Computed values

formula	system	theory	remark	configuration-coordinate difference ΔQ between the q = -1 and q = -2 equilibrium geometries [amu^½ Å]	maximum atomic displacement between charge states -1 and -2 [Å]
gallium monophosphide (GaP)	Ru substituting for Ga, total magnetic moment 2 μB for q = -1 and 3 μB for q = -2	HISS	the spin is unsure	1.93	0.13